First-principles data

[ωB97X-D3(BJ)] gaseous BBr3(NCMe)⁺, doublet, cation of: (acetonitrile)tribromoboron: largest Br-B-N angle = 112 degrees